Cu2HgIn2S5 (Cm) by DFT (PBEsol) -> atomic volume 21.6 Å³/atom
barium gold arsenide BaAuAs2 (Cmcm) by HSE06 hybrid DFT -> atomic volume 24.9 Å³/atom
ZnAt2 (P42/nmc) by RS-DDH -> theoretical minimum vertical band gap 2.653 eV
La-Cu-Au compound La10CuAu (I4/mmm) by PET-OMat-S (machine-learned potential) -> ΔH_f -0.15 eV atom⁻¹
GaAl3AsBi3 (P3m1), on the lattice of GaAl3AsSb3 by HISS+SOC (remark: doubtful) -> theoretical energy band gap 0.37 eV
calcium cadmium oxide CaCd3O4 (Pmmm) by r2SCAN meta-GGA -> m_e* 0.20 m_0
MoWO4 (P-421m) by DFT (PBEsol) -> bulk elastic modulus 282 GPa
cesium magnesium cadmium arsenide Cs2MgCdAs2 (P-4m2) by BEEF-vdW -> ΔH_f -0.54 eV atom⁻¹
Ni-In compound Ni2In (Fd-3m) by r2SCAN meta-GGA (remark: without LO-TO splitting) -> highest-frequency Γ mode without LO–TO splitting 329 cm^-1
Zn-Ni-Cu compound Zn2NiCu (P4/mmm) by DFT-LDA -> atomic volume 11.6 Å³/atom
potassium chromium hydride K2CrH5 (P4/mmm) by DFT (PBEsol) (remark: not the ground state) -> C44 14.81 GPa, ω_max(Γ) of the simulation cell 1544 cm^-1, maximum local spin moment 2.248 μ_B, Poisson's ratio from the Hill-averaged bulk and shear moduli 0.220, aggregate compressional wave velocity V_P 4.842 km s⁻¹, polycrystalline transverse sound velocity 2.902 km s⁻¹
Ca-La-Ru compound CaLa2Ru (R-3m) by HSE06 hybrid DFT -> theoretical energy band gap 0.00 eV